Compound	System	Method	Remark	Surface-normal component of the infrared intensity per cell [km/mol]
amorphous SiO$_{2}$ surface model (OH coverage = 4.1 nm⁻²)	band of the bend of OH bonded to Si (mixed with the Si-O stretch of OH bonded to Si; the 2nd highest in wavenumber of 3 such; 2 modes per cell), supercell cross-section 1.5 nm²	HSE06-D3(BJ)	not checked against measurements; one small patch, and a learned potential made the glass	260